At the r2SCAN+rVV10 level, GeP<sub>4</sub>Br<sub>4</sub> in #216 shows a magnetic moment of 0.00 μB per atom.
According to HSE06, BiCdO<sub>2</sub>I in #11 has a magnetic moment of 0.00 μB per atom.
According to r2SCAN+rVV10, CsLi(N3)2 in P21/c has a magnetic moment of 0.00 μB per atom.
At the HSE06 level, In<sub>2</sub>S<sub>3</sub> in #44 shows a magnetic moment of 0.00 μB per atom.
According to r2SCAN, TlPb<sub>4</sub>CuTe<sub>5</sub> in #82 has a magnetic moment of 0.00 μB per atom.
According to r2SCAN, FeSi-type OsSi in P213 has a magnetic moment of 0.00 μB per atom.
According to r2SCAN+rVV10, PbMgAu<sub>2</sub>S<sub>4</sub> in #82 has a magnetic moment of 0.00 μB per atom.
At the PBEsol level, RbBiTi<sub>2</sub>O<sub>6</sub> in #146 shows a magnetic moment of 0.00 μB per atom.
At the r2SCAN level, defect chalcopyrite CdGa2Te4 in I-4 shows a magnetic moment of 0.00 μB per atom.
According to r2SCAN, CsCuCdS<sub>2</sub> in #8 has a magnetic moment of 0.00 μB per atom.
According to rev-vdW-DF2, TaWS<sub>4</sub> in #6 has a magnetic moment of 0.00 μB per atom.
At the r2SCAN level, K<sub>2</sub>HfO<sub>3</sub> in #63 shows a magnetic moment of 0.00 μB per atom.